[rev-vdW-DF2] the reaction Ir(cyclo[CH2CHCHCHCHCH])* → Ir* + cyclo[CH2CHCHCHCHCH]* on Ir(211) (remark: a lower path, on which other bonds change too, may exist): length of the breaking Ir-C bond in the transition state = 2.53 Å, magnitude of the TS imaginary frequency with the slab atoms held fixed = 152 cm^-1, total net Bader charge of the adsorbed species in the TS geometry = -0.20 e, ΔE_ZPE‡ for the forward reaction = -0.06 eV